DFT results

According to VASP (r2SCAN) with the Fermi model, 60 nm Ga-doped Ge (1.5×10²⁰ cm⁻³) on As-doped Ge (1×10¹⁸ cm⁻³) after annealing at 750 °C for 40 s has an active dopant at the surface of 15.0 10¹⁹ cm⁻³. According to VASP (PBE), 31 nm of Ge with 3.2×10²⁰ cm⁻³ Ga on 1×10¹⁷ cm⁻³ P, after 2.8 s at 800 °C has an active dopant at the surface of 29.0 10¹⁹ cm⁻³. According to r2SCAN solubility by mass action in a pair-diffusion simulation, a heavily phosphorus-doped silicon layer (2.35×10²⁰ cm⁻³, starting thickness 35 nm) on boron-doped material (7×10¹⁷ cm⁻³) after a 0.001 s hold at 1210 °C has an active dopant at the surface of 21.8 10¹⁹ cm⁻³.